Simulation summary

Calculations on adsorbed NH$_{3}$ + adsorbed F → adsorbed NH$_{2}$ + adsorbed HF on Si-terminated tetragonal MoSi$_{2}$(112) with harmonic transition-state theory on r2SCAN+rVV10//rev-vdW-DF2 (remark: the same calculation in rev-vdW-DF2 missed its lab check on barriers) yield a log10 of the forward rate constant in s⁻¹ at 200 °C, per site at unit coverages of -0.9, a log10 of the forward rate constant in s⁻¹ at 300 °C, per site at unit coverages of 1.7 and a log10 of the forward rate constant in s⁻¹ at 400 °C, per site at unit coverages of 3.2. Calculations on fluorine on the carbon site (F$_{C}$) in boron carbide (Cm, #8) (Wyckoff 2a site, 4-fold coordinated by B, mean neighbour distance 1.56 Å) with HSE06 yield a highest thermodynamically stable charge state of 1 e and a minimum stable charge state of -1 e. With vdW-DF2, we obtain for Mo(110) with adsorbed HF and no other surface species or termination layer (molecular adsorption, coverage 0.89 nm⁻²) (remark: the same calculation in r2SCAN+rVV10 missed its lab check; at best metastable, as a reacted form is lower in r2SCAN+rVV10) a binding energy to the surface (negative if bound) of -0.23 eV. With LAK on r2SCAN geometries, we obtain for an O atom (bonded to 2 Ga and 2 Zn at 1.86 to 2.14 Å) in Ga-Zn-O in the amorphous phase (Ga:Zn at. ratio 5:1) (non-defective cell, melt-quench realization 1) (remark: such values missed their lab check; a learned potential made the glass) a C_Q (e²qQ/h) of ¹⁷O of -1.93 MHz. With r²SCAN, we obtain for an O atom (bonded to 1 In, 1 Ga and 1 Zn; 2.69 Å from the defect) at interstitial H (charge -1; as a hydroxyl; nearest metals Ga at 2.4 Å, In at 2.5 Å, In at 2.6 Å, In at 2.8 Å and Ga at 3.0 Å) in low-density amorphous InGaZnO$_{4}$ (4.75 g/cm³) (remark: not checked against measurements; a learned potential made the glass; it may ionize in a larger cell; metals trap two of the electrons, and in HSE06 such forms are almost never as stable as charge +1; without the cell's charged background, about 0.2 eV higher per unit of positive charge; with the core hole its sign may differ) an initial-state chemical shift of the O 1s binding energy from its mean in the defect-free film of -0.20 eV and an initial-state O 1s core-level binding energy shift relative to the same atom in the defect-free structure of -0.32 eV. Calculations on an In atom (with a share of the trapped electrons; neighbours O at 2.11, 2.12 and 2.21 Å; nearest metal Zn at 2.66 Å; 4.05 Å from the defect) at interstitial H (charge -1; as a hydroxyl; nearest metals Zn at 2.5 Å, Zn at 2.6 Å, In at 2.6 Å, In at 2.8 Å and Ga at 2.8 Å) in a-In–Ga–Zn–O with cation ratio In:Ga:Zn = 2:1:1 with LAK on r2SCAN geometries (remark: such values missed their lab check, which had only other elements; a learned potential made the glass; metals trap two of the electrons, and in HSE06 such forms are almost never as stable as charge +1; includes a lasting rearrangement of the glass; the sign means little, as η is near 1) yield a ¹¹⁵In C_Q of 320 MHz and an EFG asymmetry parameter η of 0.96. Calculations on the reaction ZnCl2(CO)* + 2 H* (on O) → Zn vacancy holding 2 H + ZnCl2(CO)(g) at a top Zn atom (originally bonded to 3 O) on clean wurtzite ZnO(10$\bar{1}$0) surface (1.34 nm² supercell) with HSE06-D3(BJ)//r2SCAN+rVV10 (remark: not checked against measurements; a state may be metastable) yield an E$_{des}$(etch product) of 3.16 eV. Calculations on a hydrogen interstitial defect (H$_{i}$) in hafnium oxide (Pca2$_{1}$, #29) (charge +1, C1 symmetry, local vibrational mode: the 3rd highest of 3, a bend or wag of H across its bond to O) with HSE06 at r2SCAN's lattice (remark: may lie within the host's longitudinal optical band) yield a mode frequency (harmonic) of 835 cm⁻¹. Calculations on bis(ethylcyclopentadienyl)ruthenium adsorbed on a full inhibitor layer of acetic acid (bound by AcOH → C2H3O2* + ½ H2; 6.7 per nm²) on bare Cu(111) (1.48 nm² cell) with r2SCAN+rVV10 (remark: not checked against measurements) yield an energy of molecular adsorption, with negative values meaning bound of -0.52 eV. Calculations on a C atom (bonded to H and 2 C; one of 5 alike) of intact adsorbed aniline on dehydrated amorphous SiO$_{2}$ with strained, exposed Si sites and 1.4 free OH/nm² (areal coverage of 0.69 per square nanometer) with r2SCAN+rVV10 (remark: one small patch, and a learned potential made the glass; the surface is metastable, as it has a lower form) yield a bond distance R(C–H) of 1.08 Å, a bond distance R(C–C) of 1.39 Å and a height relative to the topmost heavy atom of the surface before adsorption of 0.0 Å. With B2GP-PLYP-D3(BJ)//ωB97X-D3(BJ), we obtain for the gas-phase dissociation BMe(OMe)2 → BMe(OMe) + OCH3 (remark: not checked against measurements) a bond cleavage energy at 0 K of 5.69 eV. Calculations on a boron–chromium defect pair (B$_{Si}$–Cr$_{i}$) in silicon (charge 0, spin 5/2, about C3v symmetry, nucleus: Si with 4 Si at 2.36 to 2.41 Å and 1 Cr at 2.79 Å, 2.79 Å from the atom with the most spin, mean of 3 alike) with DD-PBE0 on HSE06 geometries (remark: the isotropic part lacks core polarization) yield a ²⁹Si isotropic hyperfine coupling constant of -0.07 MHz and an anisotropic ²⁹Si hyperfine constant b (A∥ = a + 2b) of -1.41 MHz. Calculations on the reaction BuSH → SBu* + H* (by S-H scission, opening one of the surface's Si-N bonds; BuSH = butanethiol) on β-Si$_{3}$N$_{4}$(0001) (surface groups per nm²: 6.0 Si-H, 6.0 NH) (surface cell area 1.50 nm²) with r2SCAN+rVV10 yield a QTAIM charge of the reacting Si atom at the transition state of 2.97 e, a QTAIM charge of the reacting N atom at the transition state of -2.04 e, a QTAIM charge of the reacting S atom at the transition state of -0.69 e and a QTAIM charge of the reacting H atom at the transition state of 0.40 e. With scalar-relativistic Hartree-Fock, we obtain for an isolated pair of neutral Rh and Ta atoms (lowest electronic state found, relative to the separate atoms) (remark: not checked against measurements; lacks spin-orbit coupling, which matters here) a V(r = 1.1 Å) of 135.0 eV, a V(r = 1.2 Å) of 82.25 eV, a V(r = 1.3 Å) of 49.91 eV, a V(r = 1.4 Å) of 29.89 eV, a V(r = 1.5 Å) of 17.59 eV and a V(r = 1.6 Å) of 10.23 eV. Calculations on a shorted capacitor of polar (Pca21) Hf0.5Zr0.5O2 (001) between Si-ended MoSi2(001) electrodes (8 cation planes thick, ordered alloy, tetragonal MoSi2 strained to fit the film, abrupt single-domain model, polarization counted from cubic fluorite) with PBEsol on r2SCAN+rVV10 geometries (remark: the same calculation in HSE06 missed its lab check) yield an electron Schottky barrier height with polarization pointing away from the interface of 1.29 eV, a φ$_{Bn}$ at the interface where P points from the film into the electrode of 1.93 eV, a p-type SBH (polarization away from the interface) of 2.77 eV and a p-type SBH (polarization into the interface) of 2.13 eV. Calculations on N on O's site next to a vacancy of Al in α-Al2O3 (R-3c) (charge -3, spin 1/2, about C1 symmetry, nucleus: Al with 6 O at 1.91 to 1.92 Å, part of the defect, 3.71 Å from the atom with the most spin) with r2SCAN on HSE06 geometries (remark: the isotropic part lacks core polarization) yield a ²⁷Al isotropic hyperfine coupling constant of -0.34 MHz and a ²⁷Al anisotropic hyperfine constant b (A∥ = a + 2b) of 0.41 MHz. With rev-vdW-DF2 on r2SCAN+rVV10 geometries, we obtain for the reaction Si-N + H2S → Si-SH + H-N of one molecule with one Si-N bond in Si$_{44}$N$_{62}$H$_{26}$ supercell representing amorphous SiN:H with 20 at% H (arithmetic mean across 3 typical bonds) (remark: barely checked against measurements; the glass is a bond-switching model; probably about 0.2 eV too low, to judge by coupled cluster on molecules; many such bonds gave no path; at some sites the attacked bond doesn't fully break; at some sites it includes a lasting rearrangement of the glass; at some sites a higher saddle may lie on the way) a transition state energy E$_{TS}$ (referenced to the free gas and pristine glass) of 2.71 eV. Calculations on one rhodium atom adsorbed on the (111) surface of rhodium already carrying 6.0 nitrogen atoms per square nanometer (supercell area of 1.01 nm²) with RPBE//rev-vdW-DF2 (remark: the same calculation in rev-vdW-DF2 missed its lab check on clean surfaces; the layer has a lower arrangement that the search missed) yield a formation energy referenced to solid Rh of 0.96 eV and an adsorption energy relative to that on the clean surface (positive = destabilized) of -0.40 eV. Calculations on the reaction TiBr4* + SiCl3* → TiBr3* + SiBrCl3* on Si-terminated C49-TiSi2(021) (axes a < c < b) with harmonic transition-state theory on r2SCAN+rVV10//rev-vdW-DF2 (remark: the same calculation in rev-vdW-DF2 missed its lab check on barriers; the surface itself rearranges; the path may rise further; only an estimate, as no saddle converged; further bonds break past the saddle) yield a log10 of the site-normalized backward rate constant in s⁻¹ at unit coverages, 300 °C of 11.1. Calculations on Pd5ZnP (P4/mmm) (r2SCAN structure) with r²SCAN yield a v$_{F}$ (Fermi-surface average) of 6.71 ×10⁵ m/s. Calculations on the conversion of surface-bound TiCpCl3 and AlH(CH$_{3}$)$_{2}$ to surface-bound TiCpCl2 and AlH(CH$_{3}$)$_{2}$Cl on the aluminum-terminated (110) face of γ-phase TiAl with harmonic transition-state theory on RPBE//rev-vdW-DF2 (remark: may include the slab's own magnetism; DFT didn't follow the whole path) yield a log10 of the forward rate constant in s⁻¹ at 200 °C, per site at unit coverages of 4.2, a log10 of the forward rate constant in s⁻¹ at 300 °C, per site at unit coverages of 5.5 and a log10 of the forward rate constant in s⁻¹ at 400 °C, per site at unit coverages of 6.4. Calculations on the reaction of OH⁻(aq) with the low-k SiOCH model cluster Si(OH)$_{2}$F-CH$_{3}$ that cleaves the Si–C bond (plus 3 explicit H2O, etchant conc. 1 M, proceeding associatively) with PBE0-D3(BJ)/SMD//B3LYP-D4 (remark: this method missed its lab check; the change with temperature is unreliable) yield a base-10 logarithm of the per-bond Eyring rate in s⁻¹ at 80 °C and an etchant concentration of 1 mol L⁻¹ of -7.8. With HSE06, we obtain for missing O atom near the interface of amorphous HfO$_{2}$ with amorphous In$_{2}$O$_{3}$ (a-In$_{2}$O$_{3}$ side, 6.5 Å from interface 2, site with 4 In nearest neighbors) (remark: one site in one model; this method missed its lab check) an isotropic In-115 hyperfine coupling constant of the atom with the largest spin density, charge state +1 of 3029.8 MHz. With r2SCAN+rVV10, we obtain for zinc blende Al0.75Sc0.25N with Mg on 4.17% of the cation sites and O on 4.17% of the anion sites (stress-free, one quasi-random Al34Sc12Mg2N46O2 cell) (remark: not checked against measurements) a unit-cell parameter a of 4.499 Å. With ωB97X-D3(BJ), we obtain for gaseous Mo(C4H6)(CO)4⁺ (doublet, cation of: (butadiene)tetracarbonylmolybdenum) a shortest Mo–C bond length (central atom to ligand) of 2.082 Å, a maximum centre-to-ligand Mo–C distance of 2.364 Å, a min ∠C-Mo-C of 84 deg, a ∠(C–Mo–C)_max of 168 deg, a smallest C-Mo-C4H6 angle of 96 degrees and a largest C-Mo-C4H6 angle of 127 degrees. With ωB97M-V//ωB97X-D3(BJ), we obtain for gaseous ReF3 (name: rhenium trifluoride) a ΔE$_{relax}$ (cation, neutral geometry → cation geometry) of -0.10 eV and a ΔE$_{relax}$ (anion, neutral geometry → anion geometry) of -1.18 eV. With ωB97M-V/SMD//B3LYP-D4 with no outer waters, we obtain for the formation of [Si(C$_{7}$H$_{5}$O$_{3}$)(OH)$_{3}$] and H$_{2}$O from [Si(OH)$_{4}$] and C$_{7}$H$_{6}$O$_{3}$ in aqueous solution (ligand, in any protonation state: salicylate) (remark: not checked against measurements, and ωB97M-V/SMD's mean absolute error on binding constants is 8.1 log units) a decimal logarithm of the equilibrium constant K at 25 °C of -3.2 and a standard free energy of reaction (ΔG°_r, 25 °C) of 18.0 kJ/mol. Calculations on the reaction O-H* + SiHCl3 → O-SiHCl2* + HCl on amorphous Si$_{2}$N$_{2}$O surface model with NH$_{2}$, OH and NH groups at respective areal densities of 1.7, 3.4 and 3.4 nm⁻² (A = 1.18 nm², P = 10 Pa) with transition-state theory on ωB97M-V//r2SCAN+rVV10 (remark: r2SCAN+rVV10 missed its lab check on sticking probabilities; its edge-sharing tetrahedra may be unusually reactive; one patch of a glass that a learned potential made; the adsorbed by-product has given its proton to another atom; the slab has a lower form) yield a base-10 logarithm of the reverse rate coefficient in s⁻¹ at 250 °C of 0.9. Calculations on an unsupported (101) thin film of I41/amd anatase TiO$_{2}$ with a thickness of 4 metal-atom layers (2×1 slab, coverage of 1 H$_{2}$O per 39 Å² on each face) with r2SCAN+rVV10 (remark: not checked against measurements; sensitive to the arrangement of H) yield an absolute vacuum-level difference between the two surfaces of 0.00 eV and a shift in bulk-based ionization potential from the bare-slab value (averaged over both surfaces) of -0.55 eV. With harmonic transition-state theory on optB88-vdW//rev-vdW-DF2, we obtain for cyclo[C(C)CHCHC(CC)CHCH]_ad + O_ad → cyclo[C(C)CCHC(CC)CHCH]_ad + OH_ad on the (0001) surface of Ru (remark: the same calculation in rev-vdW-DF2 missed its lab check on barriers; the barrier may be too low, as DFT didn't follow the whole path) a log10 of the forward rate constant in s⁻¹ at 200 °C, per site at unit coverages of -7.1, a log10 of the forward rate constant in s⁻¹ at 300 °C, per site at unit coverages of -3.4, a log10 of the forward rate constant in s⁻¹ at 400 °C, per site at unit coverages of -0.9 and a log10 of the site-normalized backward rate constant in s⁻¹ at unit coverages, 300 °C of 5.7. With ωB97X-D3(BJ), we obtain for the vapor-phase conversion of RuCl₂(CO)₂ into RuH(NH₂)Cl₂(CO)₂ via NH₃ oxidative addition a d(N–H) of the broken bond in the product of 2.37 Å, a Mayer bond order between the formerly bonded N and H atoms in the product of 0.08, a length of the newly formed Ru–N bond in the product of 1.85 Å, a MBO(Ru–N) for the new bond in the product of 1.22, a length of the newly formed Ru–H bond in the product of 1.57 Å and a MBO(Ru–H) for the new bond in the product of 0.83. Calculations on HfO$_{2}$ in the polar orthorhombic Pca2_1 structure with La replacing 3.12% and Gd replacing 3.12% of the cations, charge-balanced by vacancies on 1.56% of the O sites (unstressed, one Hf$_{30}$LaGdO$_{63}$ special quasi-random structure, single-domain, long axis labelled 1, positive 3 along the polarization relative to the fluorite parent phase) with r2SCAN+rVV10 (remark: not checked against measurements) yield an elastic constant C$_{11}$ of 386 GPa, an elastic constant C$_{22}$ of 380 GPa, an elastic constant C$_{33}$ of 378 GPa, an elastic constant C$_{23}$ of 123 GPa, an elastic constant C$_{13}$ of 115 GPa and an elastic constant C$_{12}$ of 148 GPa.